First-principles data

HSE06 gives a (110)-oriented surface of monoclinic Cu2Al2TeSe3 (space group C2) (outermost layer Cu, subsurface Se, from the bulk band edges) an electron affinity χ of 3.56 eV. r²SCAN gives the (103) surface of UPd2Ge2 (space group I4/mmm) (ending in Pd over Ge) a U magnetic moment (topmost sites, within atomic spheres) of 2.52 μB.